tetragonal ZrHfN2 in P4/mmm | LAK | formation enthalpy: -1.81 eV/atom
tetragonal Al2AsP in P-4m2, +3% axial strain in the [001] direction | GLLB-SC | calculated Eg^dir: 2.438 eV
trigonal Zn3CdS2Se2 in P3m1 | AM05 | calculated bandgap energy: 0.72 eV
cubic SiO2 (silica) in P213 | revPBE | calculated bandgap energy: 5.77 eV [experiment: SiO2 (amorphous, fused silica): band gap = 9.0 eV (298 K)]
tetragonal NbZrHfN3 in I4mm, (110) biaxial strain, ε = +2% | PBEsol | volume per atom: 11.6 A^3/atom
cubic SnZnAc2 in Fm-3m | r²SCAN | lattice constant a: 8.034 Å | crystallographic density Dx: 8.175 g/cm3 | mean nearest-neighbour (NN) spacing: 3.479 Å
Sb2S3 (antimony trisulfide), two-dimensional crystal, uniaxial strain εxx = +1.2%, x ∥ shortest lattice vector | PBE | strain energy: 0.827 meV/atom | uniaxial stress as force per unit width (positive for tension): 0.851 N/m
rhombohedral Fe4NiMgO8 in R3m | SCAN | max. atomic spin moment ms: 4.084 Bohr magnetons